Q: What does DD-RSH-CAM give for Sn_As in monoclinic As2Se3 (P2_1/c, #14) (on the 4e site with 3 Se neighbours at a mean 2.42 Å) (remark: this method missed its lab check)?
A: The maximum stable charge state, q_max is 1 e and the lowest thermodynamically stable charge state is -1 e.

Task: estimate the RPBE result for Al vacancy in Al2La (Fd-3m) (remark: the same calculation in r2SCAN missed its lab check on diffusion in compounds).
Answer: defect formation energy (effective), E_f^eff, for the on-stoichiometry crystal at 300 °C 1.28 eV

Q: What does optB88-vdW//rev-vdW-DF2 give for the reaction CCHCHCHCCH2CH2CO* + O* → CCHCHCHCCHCH2CO* + OH* on Rh(211) (remark: not checked against measurements)?
A: The reaction energy relative to isolated adsorbed species, without coadsorbate interactions is -0.50 eV.

Q: What does HSE06 on r²SCAN geometries give for vacancy-assisted titanium migration in tungsten carbide W2C (P-31m, #162) (on W's site, paired with a vacancy of W) (remark: not checked against measurements; a hybrid on so coarse a k-mesh is unreliable in a metal; activation energies built on it missed their lab check)?
A: The diffusion barrier along [001] is 3.22 eV.

Q: What does PBE0-D3(BJ) on r²SCAN+rVV10 geometries give for one CO2 molecule in amorphous SiO2 of low density (at one cell's bottleneck, in a ring of 9 Si and 9 O atoms, centred 2.81 Å from the nearest atom of the undisturbed glass, closest contact O to O 2.72 Å) (remark: not checked against measurements; the glass is a bond-switching model)?
A: The gas permeation barrier, taken as the maximum insertion energy along the easiest path through the glass with respect to the free gas is -0.21 eV and the activation energy for diffusion, from the most stable site to the top of the easiest path through the glass is 0.21 eV.

Task: estimate the PBEsol result for interstitial N at the coincidence interface of tetragonal WSi2(110) with Ti-terminated TiN(111) (one solute atom per 0.71 nm², matched at 4:9 surface cells, rotated by 0.2°, TiN strained by 1.2% and 0.4%) (remark: the same calculation in r2SCAN missed its lab check; an idealized interface, with no sites tried inside the TiN; the conductor would break within itself first).
Answer: Rice-Wang ΔW_sep per solute, solute retained on the cleaved TiN surface (< 0 embrittling) -1.78 eV

Task: estimate the r²SCAN+rVV10 result for initially bare Al(110), after adsorbing 13.3 Cl per nm² (0.90 nm² cell) (remark: a rebuilt layer, which a real surface needn't reach).
Answer: broken back-bond count per simulation cell 20

Task: estimate the optB86b-vdW on r²SCAN geometries result for Sn_Co in cobalt silicide CoSi2 (Fm-3m, #225) (rich limits set by the pure elements or spontaneous vacancies, ignoring other compounds) (remark: not checked against measurements).
Answer: solution energy of Sn under Co-rich conditions, relative to bulk Sn 3.99 eV and solution energy of Sn under Si-rich conditions, relative to bulk Sn 2.65 eV

Q: What does PBEsol on HSE06 geometries give for H_i in hafnium oxide HfO2 (Pca2_1, #29) (charge 0, spin 1/2, about C1 symmetry, nucleus: O with 4 Hf at 2.11 to 2.27 Å, 2.62 Å from the atom with the most spin) (remark: this charge is never the stable one; the electron may be partly the host's own)?
A: The isotropic ¹⁷O HFCC is -16.1 MHz, the A_dip(¹⁷O) (A∥ = A_iso + 2A_dip) is -8.09 MHz and the Voronoi spin population of the atom is 0.070 electrons.

Task: estimate the B2GP-PLYP-D3(BJ)//ωB97X-D3(BJ) result for the gas-phase dissociative electron attachment e⁻ + Rh(Me-amd)(C2H4) → Rh(Me-amd)⁻ + C2H4 (Me-amd: N,N'-dimethylacetamidinato) (remark: not checked against measurements; a ground state's spin is unsure).
Answer: minimum energy thermochemically required for the reaction at 0 K 1.88 eV

Q: What does r²SCAN ΔSCF on HSE06 geometries give for the mean line of the regular Si atoms inside the amorphous SiO2 in a stack of SiO2 film on the Si(110) substrate in model 2 (remark: one small model of the interface; includes this model's interface dipole)?
A: The Si 2p core-electron binding energy (CEBE) from the Si VBM, with one-line calibration to experiment is 103.40 eV.

Task: estimate the harmonic transition-state theory on rev-vdW-DF2 result for the elementary step CH2* + * → CH* + H* on tetragonal MoSi2(112) with Si termination (remark: this method missed its lab check on barriers; the surface itself rearranges).
Answer: common logarithm of the rate constant of the back reaction in s⁻¹ per site, at 300 °C and unit coverages 4.2

Task: estimate the ωB97M-V//r²SCAN+rVV10 result for (dimethylamino)trimethylsilane adsorbed on (OH + H)/Si(100)-(2×1) (1 OH and 1 H per dimer, all OH on the same side of the row) (1.18 nm² cell) (remark: not checked against measurements).
Answer: adsorption energy of the intact molecule, negative when bound -0.78 eV

Q: What does ωB97M-V//ωB97X-D3(BJ) give for gaseous GaBr3(thf) (name: tribromo(tetrahydrofuran)gallium)?
A: The cation relaxation energy (E_relaxed − E_neutral geometry) is -0.84 eV.

Task: estimate the ωB97M-V/SMD//B3LYP-D4 result for aqueous-phase scission of the silicon–oxygen bond in Si(OH)F2-OSiH3 (a molecular model for SiO2) by the OH⁻ ion (3 further explicit waters, etchant at 1 mol/L, associative path) (remark: this method missed its lab check; the change with temperature is unreliable).
Answer: effective activation Gibbs energy at 80 °C (maximum rise above the lowest preceding minimum, reactants included) 63.1 kJ mol⁻¹ and decadic logarithm of the Eyring–Polanyi rate per bond in s⁻¹ at 80 °C with etchant at 1 mol dm⁻³ 3.5

Q: What does scalar-relativistic ωB97M-V give for a free pair of neutral chlorine and iodine atoms (lowest electronic state found, head-on collision, by centre-of-mass energy) (remark: not checked against measurements)?
A: The distance of closest approach at 1 eV is 1.866 Å, the distance of closest approach at 3 eV is 1.787 Å, the distance of closest approach at 10 eV is 1.625 Å, the distance of closest approach at 30 eV is 1.414 Å, the distance of closest approach at 100 eV is 1.130 Å and the distance of closest approach at 300 eV is 0.847 Å.

Q: What does rev-vdW-DF2 give for the decomposition of chemisorbed or physisorbed COOH to surface-bound CO2 and H on N/Ti-terminated TiN(100) (remark: not checked against measurements)?
A: The reaction energy relative to isolated adsorbed species, without coadsorbate interactions is 0.00 eV.

Q: What does ωB97M-V//ωB97X-D3(BJ) give for the reaction Ir(PH3)(g) → Ir(g) + PH3(g) (remark: not checked against measurements; includes a large, rough spin-orbit shift)?
A: The bond dissociation energy D_0 is 1.95 eV.

Task: estimate the harmonic transition-state theory on rev-vdW-DF2 result for the reaction cyclo[CH(SiCl)CHCHCHCH]* → cyclo[CH(Si)CHCHCHCH]* + Cl* on Si-terminated C49-TiSi2(021) (axes a < c < b) (remark: this method missed its lab check on barriers).
Answer: log10 of the forward rate coefficient in s⁻¹ at 200 °C 6.1, log10 of the forward rate coefficient in s⁻¹ at 300 °C 7.2, log10 of the forward rate coefficient in s⁻¹ at 400 °C 8.0 and common logarithm of the rate constant of the back reaction in s⁻¹ per site, at 300 °C and unit coverages 2.5

Q: What does HSE06 on r²SCAN geometries give for an O atom (bonded to 2 In and 1 Zn; 3.98 Å from the defect) at an O vacancy holding one H (charge +1; as H on metal; the missing O was bonded to 4 In; nearest metals In at 2.0 Å, In at 2.3 Å, In at 2.6 Å, In at 2.6 Å and In at 3.5 Å) in amorphous In-Ga-Zn-O (In:Ga:Zn = 4:1:1) (remark: such values missed their lab check; a learned potential made the glass)?
A: The C_Q(¹⁷O) is 5.96 MHz.

Q: What does scalar-relativistic r²SCAN give for an isolated pair of neutral Cr and Te atoms (lowest electronic state found, spin-unrestricted)?
A: The expectation value of the S² operator with the atoms 2.2 Å apart is 6.47.

Q: What does DD-r²SCAN + one-dimensional multiphonon theory with HSE06 coupling give for interstitial Ti in β-Si3N4 (P63/m) (net spin 1 μB at charge -1 and 0 μB at charge -2) (remark: one charge is never the lowest (negative U); a lower electronic state was found; such values missed their lab check badly, and real capture can be far faster)?
A: The electron capture cross section by direct multiphonon emission at 300 K for the defect in charge state -1 is 4.1e-18 cm².

Q: What does r²SCAN + a Boltzmann size-effect model give for Mn5Si3-type Ti5Si3 ((0001) top surface, current in that plane and perpendicular to [11-20], single crystal with fully diffuse surfaces) (remark: not checked against measurements; its bulk resistivity comes from a calculation that missed its lab check)?
A: The square-wire resistivity at 295 K and 5 nm linewidth is 111 μΩ-cm, the square-wire resistivity at 295 K and 10 nm linewidth is 84.4 μΩ-cm and the square-wire resistivity at 295 K and 20 nm linewidth is 71.9 μΩ-cm.

Q: What does HISS give for near-interfacial V_O in an amorphous ZrO2/Al2O3 bilayer, both layers amorphous (1.8 Å into the amorphous ZrO2 from interface 1, at a site bonded to 4 Zr) (remark: one site in one model; the glass itself may hold the carrier; a lower structure may be missing; the same calculation in HSE06 missed its lab check)?
A: The +2/+1 CTL referenced to the VBM of amorphous ZrO2 is 5.10 eV.

Q: What does HSE06 give for H_i near the Al2O3/4H-SiC(0001) interface (4.9 Å into the amorphous Al2O3 from interface 1, the Si face, (0001), of 4H-SiC against Al2O3, bonded to 1 O at charge +1, bonded to 2 Al at charge -1) (remark: one site in one model; its depth differs with its charge; this method missed its lab check)?
A: The effective Hubbard correlation energy U of the defect at charge 0 is -3.49 eV.

Task: estimate the RPBE result for the Σ5 (310)[001] symmetric tilt GB in CsCl-type RuAl with Cl on Al sites (1.18 solute atoms/nm²) (remark: not checked against measurements).
Answer: E_seg at the most stable site vs. the same site type in bulk RuAl (negative if bound) -1.86 eV

Q: What does CCSD(T)//ωB97X-D3(BJ) give for the gas-phase dissociative electron attachment e⁻ + AlH(NHMe) → Al(NHMe) + H⁻ (remark: not checked against measurements)?
A: The minimum energy thermochemically required for the reaction at 0 K is 1.05 eV.

Q: What does r²SCAN+SOC give for Cu2Cd Laves phase (P6_3/mmc, #194) (remark: not checked against measurements)?
A: The combined area of the spin-up and spin-down Fermi surfaces is 32.1 Å⁻², the vF (Fermi-surface average) is 9.45 ×10⁵ m/s and the N(EF) is 0.338 states/(eV atom).

Task: estimate the HSE06 result for near-interfacial V_O in an amorphous SiO2/InGaZnO4 bilayer, both layers amorphous (1.3 Å into the amorphous SiO2 from interface 2, total charge +1, reaction: among the atoms of Si-H-Si, a step that breaks In-O, Zn-O, Zn-O, O-Si and Si-H and forms In-O, Zn-O, Si-Si and O-H) (remark: one path at one site in one model; a more direct path may be much lower; an end point may not be fully relaxed; more than one step, with one saddle converged; the path dips below its end; the products have a lower arrangement; not checked against measurements).
Answer: barrier height for the reverse reaction 0.49 eV

Q: What does ωB97M-V//ωB97X-D3(BJ) give for the gas-phase reaction MoO2Br2 + Si(NH2)(OSiH3)3 → MoO2(NHSi(OSiH3)3)Br + HBr (second reactant: a molecular model of an amino group on oxide; surface modeled: silicon oxynitride) (remark: not checked against measurements; another of the model's groups binds in the highest saddle, which may lie too low)?
A: The singlet TS enthalpy relative to isolated reactants (T = 298 K) is 36.0 kJ mol⁻¹.

Q: What does HSE06 give for near-interfacial V_O in an amorphous HfO2/InGaZn4O7 bilayer, both layers amorphous (3.1 Å into the amorphous HfO2 from interface 2, at a site bonded to 3 Hf + 1 Zn) (remark: one site in one model; one charge is only metastable; this method missed its lab check)?
A: The +1/0 CTL referenced to the VBM of amorphous InGaZn4O7 is 3.61 eV, the separation between the amorphous InGaZn4O7 conduction-band edge and the +1/0 trap level, EC − Et is -1.14 eV, the +1/0 CTL referenced to the VBM of amorphous HfO2 is 3.54 eV and the separation between the amorphous HfO2 conduction-band edge and the +1/0 trap level, EC − Et is 2.02 eV.

Task: estimate the ωB97X-D3(BJ) result for gaseous OBr2⁻ (doublet, anion of: oxygen dibromide).
Answer: zero-point energy 0.063 eV